Simulation summary

| Compound | Space group | Functional | Result |
|---|---|---|---|
| monoclinic FeO$_4$Zr | P2/c | r2SCAN+U | mass per unit volume 5.57 g/cm3; energy relative to competing phases 116 meV per atom |
| trigonal PbSi$_3$Tl$_5$ | P-3m1 | DFT (r2SCAN) | mass per unit volume 8.75 g/cm3; energy relative to competing phases 40 meV per atom; density of states at the Fermi level 0.32 per eV per atom |